Simulation summary

## orthorhombic hafnium disilicide [#63], 0.2 at% Hf above stoichiometry
RPBE + dilute-defect thermodynamics results
remark: the same calculation in r2SCAN missed its lab check on diffusion in compounds
effective activation energy at 300 °C of diffusion by the Si vacancy, formation plus migration (along b): 1.63 eV
effective activation energy at 300 °C of diffusion by the Hf antisite-vacancy pair, formation plus migration (along b): 3.38 eV
effective activation energy at 300 °C of diffusion by the Si interstitial, formation plus migration (along b): 5.11 eV

## the aqueous conversion of [YF2(OH)(H2O)4] (capped octahedral, singlet) to [YF2(OH)(H2O)3] (octahedral, singlet), balanced by liquid water
ωB97M-V/SMD//B3LYP-D4 with no outer waters results
remark: not checked against measurements
standard Gibbs energy change at 25 °C: -10.9 kJ/mol